Formula  Symmetry  System  Method  Remark  Surface energy [J/m2]
Ba8Ca  I4/mmm  (100) surface, 19.1 Å film  hybrid DFT (HSE06)  doubtful: it includes the strain energy of another functional's geometry  0.38
Zn2HgMgS4  No. 160  (11-20) slab, 9.8 Å slab  DFT (LDA)  doubtful: it includes the strain energy of another functional's geometry  0.56
In2CaBa2Sb4  No. 12  (010) slab, 10.2 Å slab  N12  doubtful: it includes the strain energy of another functional's geometry  0.50
ZnCuPd3  No. 63  (001) slab, 8.1 Å slab  PET-OMat-S (machine-learned potential)  -  1.39
CaGeO3  C2/c  (001) surface, 10.7 Å film  MS0  doubtful: it includes the strain energy of another functional's geometry  0.80
YLaBC2  No. 107  (100) slab, 5.6 Å slab  DFT (r2SCAN)  doubtful: the cell's symmetry or starting geometry may have kept it from a lower structure  1.65
cobalt monogermanide  No. 62  (100) slab, 13.4 Å slab  hybrid DFT (HSE06)  doubtful: it includes the strain energy of another functional's geometry  0.01
Cd2Rb2OSe2  No. 12  (010) slab, 6.4 Å slab  r2SCAN+D4  doubtful: it includes the strain energy of another functional's geometry  0.50